| Compound | System | Method | Remark | Result |
|---|---|---|---|---|
| threefold-coordinated Si atom (two Si neighbors, one O neighbor, one dangling bond) near the substrate interface in Si(001)/SiO₂/HfO₂ model 2 | 0.6 Å into the Si from interface 4, the lower (001) face of Si against SiO2, Fermi level at the VBM of Si, against H2 molecules | HISS | one site in one model; not checked against measurements | formation energy relative to the H-passivated site (q = +1) 1.14 eV; formation energy relative to the H-passivated site (q = 0) 1.45 eV; formation energy relative to the H-passivated site (q = -1) 2.94 eV |
| vacant O site near the boundary between non-crystalline Al₂O₃ and non-crystalline InGa₃Zn₂O₈ | 0.7 Å into the amorphous Al2O3 from interface 1 | r2SCAN meta-GGA | one site in one model; one charge is only metastable; the same calculation in HSE06 missed its lab check | ε(+1/0) − E_VBM, a-InGa₃Zn₂O₈ 2.55 eV |
| α-cristobalite SiO₂(101) slab with 0.6 HF nm⁻² adsorbed on its F-covered face (initially 4.9 F nm⁻²) | removal of one surface atom as SiF4(g), 1.63 nm² cell | r2SCAN+rVV10 | not checked against measurements; a rebuilt layer, which a real surface needn't reach; an upper bound | removal energy at the easiest site found, with any ligands taken from the surface 5.19 eV |
| hydroxyl-terminated monoclinic-phase HfO₂(1̄11) carrying 2.3 singly coordinated and 2.3 bridging OH groups per nm², after 4.6 OH groups per nm² were each replaced by one Cl | 1.31 nm² cell | rev-vdW-DF2//r2SCAN+rVV10 | - | ΔV_vac relative to the unmodified surface, referenced to the bulk-like potential in the slab interior 1.00 eV |
| monoclinic ZrO₂, space group P21/c | clamped to the polar phase's (101) plane at -2% biaxial strain, in its own lowest orientation | r2SCAN+rVV10 | not checked against measurements; the monoclinic phase is strongly distorted | average low-frequency dielectric constant at constant strain 27.9; static permittivity normal to the film (at fixed strain, with its long axis at about 45° to the film's normal, its twofold axis in the film's plane and the normal within its acute angle) 24.5; one third of the trace of the optical dielectric tensor 4.87; lowest eigenvalue of the clamped static dielectric tensor 17.3; intermediate principal clamped static permittivity ε^S 24.6; ε_max^S (static, largest principal value) 41.9 |
| amorphous InGaZnO4 | O atom (of a hydroxyl; neighbours Zn at 2.04 Å (which has 3 O), Ga at 2.06 Å (5 O), Ga at 2.20 Å (5 O); H at 0.977 Å; 0.98 Å from the defect) at interstitial H (charge -1; as a hydroxyl; nearest metals Ga at 2.2 Å, Zn at 2.4 Å, Ga at 2.4 Å, In at 2.9 Å and Ga at 3.0 Å) | r2SCAN ΔSCF | a learned potential made the glass; metals trap two of the electrons, and in HSE06 such forms are almost never as stable as charge +1; includes a lasting rearrangement of the glass; without the cell's charged background, about 0.2 eV higher per unit of positive charge | ΔEB(O 1s) with respect to the pristine-film O average 0.89 eV |
| interstitial H near the interface of amorphous Al2O3 on amorphous SiO2 | 5.1 Å into the amorphous SiO2 from interface 1, bonded to 1 O at charge +1, bonded to 1 Si at charge -1 | HSE06 hybrid DFT | one site in one model; a metastable level; its depth differs with its charge; this method missed its lab check; includes rebonding | configuration-coordinate difference ΔQ between the +1 and 0 charge states 12.7 amu^½ Å |
| gaseous NiCl2(NH3)⁺ | doublet, cation of: amminedichloronickel | ωB97M-V//ωB97X-D3(BJ) | a ground state's spin is unsure; spin-contaminated | electronic energy of the quartet relative to the doublet 0.04 eV |